Within r²SCAN, cubic MgS2 (space group #205) is found to have a vibrational free energy at 50 K of 46 meV per atom, a vibrational free energy at 100 K of 45 meV per atom, a vibrational free energy at 200 K of 33 meV per atom, a vibrational free energy at 298 K of 13 meV per atom, a vibrational free energy at 600 K of -91 meV per atom and a vibrational free energy at 1000 K of -287 meV per atom.
Within r²SCAN + spin-orbit coupling, tetragonal Bi2Cu2O2STe (space group #99) (remark: The undoped crystal's own electrons and holes change the coefficient by 10 μV/K or more up to 10²⁰ per cm³ at 300 K, up to 10²⁰ at 600 K and up to 10²¹ at 900 K, and the second set's often at heavier doping and lower temperature too. Those values hang on the gap, and on giving electrons and holes the same relaxation time. r2SCAN usually makes a gap too narrow. HSE06 gives these bands a gap of 0.27 eV) is found to have an intrinsic Seebeck coefficient along the a axis at 300 K of 37 μV/K, an intrinsic Seebeck coefficient along the a axis at 600 K of 27 μV/K, an intrinsic Seebeck coefficient along the a axis at 900 K of 11 μV/K, a Seebeck coefficient along c at zero doping and T = 300 K of 70 μV/K, a Seebeck coefficient along c at zero doping and T = 600 K of 41 μV/K and a Seebeck coefficient along c at zero doping and T = 900 K of -154 μV/K.
CsSbClF3 (space group I-42m) was studied in r²SCAN (remark: has imaginary modes), where its phonon ω_min (imaginary modes negative) equals -19 cm^-1, its phonon cutoff frequency equals 574 cm^-1 and its highest zone-centre LO frequency equals 573 cm^-1.
rhombohedral O8Pt3Sr2 (space group #166) (evaluated at temperature T = 300 K) was studied in r²SCAN, where its κph ∥ a equals 25 W/(m·K), its κL along b equals 25 W/(m·K) and its lattice part of the thermal conductivity along c equals 14 W/(m·K).
Within r²SCAN + spin-orbit coupling, holes in monoclinic AsCs2NaO4 (space group #11) (remark: The holes are so heavy that they may hop rather than move in bands, which the calculation assumes) is found to have a highest power factor normalised by the relaxation time at 300 K of 11 ×10¹⁰ W/(m K² s), a highest power factor normalised by the relaxation time at 600 K of 14 ×10¹⁰ W/(m K² s) and a highest power factor normalised by the relaxation time at 900 K of 13 ×10¹⁰ W/(m K² s).
Zn2P2Se6 (space group R-3) was studied in r²SCAN + spin-orbit coupling, where its σ/τ at zero doping and T = 900 K equals 0.00026 ×10¹⁸ per Ω m s.
Within r²SCAN + spin-orbit coupling, holes in tetragonal GeP4SnZn2 (space group #82) is found to have a highest power factor normalised by the relaxation time at 300 K of 16 ×10¹⁰ W/(m K² s), a highest power factor normalised by the relaxation time at 600 K of 44 ×10¹⁰ W/(m K² s) and a highest power factor normalised by the relaxation time at 900 K of 77 ×10¹⁰ W/(m K² s).
cubic CaMo2O4 (space group #227) was studied in r²SCAN+U (remark: without LO-TO splitting), where its maximum zone-center phonon frequency (no LO-TO splitting) equals 582 cm^-1.
orthorhombic AsCoS (space group #31) was studied in HSE, where its ion-clamped dielectric constant equals 14.4, its refractive index equals 3.79, its birefringence Δn equals 0.057, its reflectance R (hν < Eg) equals 0.339 and its electronic polarizability equals 8.59 Å³ per formula unit.
Ba5Ti2N6 (space group P-1) was studied in r²SCAN + spin-orbit coupling, where its intrinsic electron or hole concentration at 900 K equals 5e+15 cm⁻³.
Ru2Si (space group Pnma) was studied in r²SCAN, where its phonon cutoff frequency equals 390 cm^-1, its ⟨ωph⟩ equals 227 cm^-1, its Debye temperature from the first moment of the phonon density of states equals 435 K, its width of the widest forbidden frequency range between phonon bands equals 38 cm^-1, its zero-point energy (ZPE) equals 42.2 meV per atom and its constant-volume specific heat capacity at 298 K equals 0.291 J g⁻¹ K⁻¹.
Within r²SCAN+U and HSE06, tetragonal HfO6ScW (space group #102) (remark: signs depend on the cell's orientation) is found to have a piezoelectric charge constant (d15) of -1.5 pC/N, a piezoelectric charge constant (d31) of -0.7 pC/N and a piezoelectric charge constant (d33) of 0.2 pC/N.